Simulation summary

| compound | space group | case | functional | remark | result |
|---|---|---|---|---|---|
| zinc blende gallium(III) antimonide | #216 | boron substituting for antimony (B$_{Sb}$), atoms exchanged with reservoirs of the pure elements | HSE06 hybrid DFT | an unsure finite-size correction; not checked against measurements | defect formation energy E^f for a mid-gap Fermi level 1.82 eV; most stable charge state with the Fermi level at midgap -2 e; formation energy (charge -2, Fermi level at VBM) 2.70 eV |
| CuAu-ordered GaAlAs2 | P-4m2 | interstitial Ru, an ordered alloy, with the pure elements as reservoirs | HSE06 hybrid DFT | a lower state may be missing; a hybrid suits this metal reservoir poorly; not checked against measurements | defect formation energy E^f for a mid-gap Fermi level 2.08 eV; most stable charge state with the Fermi level at midgap 0.00 e; formation energy (charge +2, Fermi level at VBM) 0.95 eV; formation energy (charge +1, Fermi level at VBM) 1.31 eV; formation energy (charge 0, Fermi level at VBM) 2.08 eV |
| cubic cadmium(II) telluride | - | gold substituting for cadmium (Au$_{Cd}$), atoms exchanged with reservoirs of the pure elements | HSE06 hybrid DFT | not checked against measurements | defect formation energy E^f for a mid-gap Fermi level 1.45 eV; most stable charge state with the Fermi level at midgap -1 e; formation energy (charge 0, Fermi level at VBM) 1.86 eV; formation energy (charge -1, Fermi level at VBM) 2.24 eV |
| m-hafnium(IV) oxide | - | arsenic substituting for oxygen (As$_{O}$), 4e Wyckoff site, 3 Hf + 1 O neighbours, mean distance 2.19 Å, chemical potentials set to the elemental phases | HSE06 hybrid DFT | not checked against measurements | defect formation energy E^f for a mid-gap Fermi level 8.48 eV; most stable charge state with the Fermi level at midgap 1 e; formation energy (charge +3, Fermi level at VBM) 0.28 eV; formation energy (charge +2, Fermi level at VBM) 2.95 eV; formation energy (charge +1, Fermi level at VBM) 5.64 eV; formation energy (charge -1, Fermi level at VBM) 12.71 eV |
| α-trisilicon tetranitride | #159 | zirconium substituting for silicon (Zr$_{Si}$), Wyckoff position 6c, 4-fold coordinated by N, mean distance 1.74 Å, elemental reservoirs | rev-vdW-DF2 with HSE06 band edges | not converged with the cell's size; not checked against measurements | defect formation energy E^f for a mid-gap Fermi level 0.81 eV; most stable charge state with the Fermi level at midgap 0.00 e |
| bixbyite dysprosium oxide | - | carbon-for-dysprosium substitution, on the 24d site with 6 O neighbours at a mean 2.28 Å, with the pure elements as reservoirs | HSE06 hybrid DFT | the guest's 4f shell is frozen; not checked against measurements | defect formation energy E^f for a mid-gap Fermi level 8.24 eV; most stable charge state with the Fermi level at midgap 1 e; formation energy (charge +1, Fermi level at VBM) 5.50 eV; formation energy (charge -1, Fermi level at VBM) 12.99 eV; formation energy (charge -3, Fermi level at VBM) 23.22 eV |
| 2H-moly disulfide | #194 | magnesium substituting for molybdenum (Mg$_{Mo}$), atoms exchanged with reservoirs of the pure elements | HSE06 hybrid DFT | a hybrid suits this metal reservoir poorly; not checked against measurements | defect formation energy E^f for a mid-gap Fermi level 3.38 eV; most stable charge state with the Fermi level at midgap -1 e; formation energy (charge 0, Fermi level at VBM) 3.91 eV; formation energy (charge -1, Fermi level at VBM) 4.11 eV; formation energy (charge -2, Fermi level at VBM) 4.99 eV |
| cubic boron monoarsenide | - | carbon at an interstitial site (C$_{i}$), atoms exchanged with reservoirs of the pure elements | HSE06 hybrid DFT | a lower state may be missing; not checked against measurements | defect formation energy E^f for a mid-gap Fermi level 5.76 eV; most stable charge state with the Fermi level at midgap 0.00 e; formation energy (charge +1, Fermi level at VBM) 4.97 eV; formation energy (charge 0, Fermi level at VBM) 5.76 eV; formation energy (charge -1, Fermi level at VBM) 6.79 eV |
| 2H-tungsten(IV) selenide | #194 | tantalum at an interstitial site (Ta$_{i}$), atoms exchanged with reservoirs of the pure elements | r2SCAN+rVV10 with HSE06 band edges | a lower state may be missing; not checked against measurements | defect formation energy E^f for a mid-gap Fermi level 4.89 eV; most stable charge state with the Fermi level at midgap 2 e |
| ScAl$_{7}$N$_{8}$ | #8 | molybdenum substituting for aluminum (Mo$_{Al}$), ordered-alloy cell, site 2a, N coordination number 4, mean distance to these N atoms 1.91 Å, with elemental reference states as the atomic chemical potentials | rev-vdW-DF2 with HSE06 band edges | not checked against measurements | defect formation energy E^f for a mid-gap Fermi level 4.28 eV; most stable charge state with the Fermi level at midgap 1 e |
| trigonal Te | P3121 | interstitial Cl, with the pure elements as reservoirs | r2SCAN+rVV10 with HSE06 band edges | an unsure finite-size correction; a lower state may be missing; not converged with the cell's size; not checked against measurements | defect formation energy E^f for a mid-gap Fermi level 0.49 eV; most stable charge state with the Fermi level at midgap 1 e |
| zinc blende indium monophosphide | #216 | carbon at an interstitial site (C$_{i}$), atoms exchanged with reservoirs of the pure elements | HSE06 hybrid DFT | a lower state may be missing; not checked against measurements | defect formation energy E^f for a mid-gap Fermi level 4.77 eV; most stable charge state with the Fermi level at midgap 1 e; formation energy (charge +2, Fermi level at VBM) 3.75 eV; formation energy (charge +1, Fermi level at VBM) 4.07 eV; formation energy (charge 0, Fermi level at VBM) 4.89 eV |
| rhombohedral germanium(II) telluride | - | gold at an interstitial site (Au$_{i}$), atoms exchanged with reservoirs of the pure elements | r2SCAN+rVV10 with HSE06 band edges | a lower state may be missing; not checked against measurements | defect formation energy E^f for a mid-gap Fermi level 1.35 eV; most stable charge state with the Fermi level at midgap 1 e |
| hexagonal gallium mononitride | - | sulfur substituting for nitrogen (S$_{N}$), atoms exchanged with reservoirs of the pure elements | rev-vdW-DF2 with HSE06 band edges | not converged with the cell's size; not checked against measurements | defect formation energy E^f for a mid-gap Fermi level 0.73 eV; most stable charge state with the Fermi level at midgap 1 e |
| alpha-germanium(II) selenide | - | antimony substituting for germanium (Sb$_{Ge}$), atoms exchanged with reservoirs of the pure elements | r2SCAN+rVV10 with HSE06 band edges | not checked against measurements | defect formation energy E^f for a mid-gap Fermi level 0.41 eV; most stable charge state with the Fermi level at midgap 1 e |
| GeAsSe | #52 | boron substituting for selenium (B$_{Se}$), atoms exchanged with reservoirs of the pure elements | r2SCAN+rVV10 with HSE06 band edges | not checked against measurements | defect formation energy E^f for a mid-gap Fermi level 3.21 eV; most stable charge state with the Fermi level at midgap 0.00 e |